DFT results

r2SCAN+U predicts that monoclinic lithium vanadium oxide (LiV₈O₁₂) [Cc] has a largest local moment of 1.86 μB, a μ_0M_s of 0.00 T and an energy advantage of parallel spin alignment over the best alternative arrangement of -24 meV per magnetic atom. r2SCAN gives GeIrO3 [P-1] a largest local moment of 0.21 μB, a μ_0M_s of 0.00 T, an absolute spin polarisation at the Fermi level of 0.00 % and an energy advantage of parallel spin alignment over the best alternative arrangement of -5 meV per magnetic atom.